Calculated properties

PBEsol run on bcc Mo symmetric tilt Σ9 (221)/[1-10] GB with Ga solute, one impurity atom per 0.89 nm² (remark: the same calculation in r2SCAN missed its lab check) finished: segregation energy from a substitutional site in bulk Mo (negative if bound) (most stable site) = -0.81 eV
r2SCAN run on Y segregated to the coincidence interface between Mo(001) and TiN(001), 1 solute per 0.79 nm², 8:9 surface unit cell match, twist angle 45°, TiN strain -0.7% and -0.7% (remark: not checked against measurements; an idealized interface, with no sites tried inside the TiN) finished: segregation energy from a substitutional site in bulk Mo (negative if bound) (most stable site) = -2.63 eV
r2SCAN run on Ru at the coincidence-site interface formed by joining Mo(110) to Ti(0001), on the most compressed Mo site, 1 solute/1.05 nm², 15:14 surface cells, twisted by 0.4°, Ti strained by 1.4% and -0.6% in plane (remark: not checked against measurements; an idealized interface, with no sites tried inside the Ti; the partner has distorted; may depend strongly on the coverage) finished: segregation energy from a substitutional site in bulk Mo (negative if bound) = -0.15 eV